Computed values

Ag18CuN6Se5O18 in P3, trigonal by r²SCAN → cohesive energy 3.10 eV/atom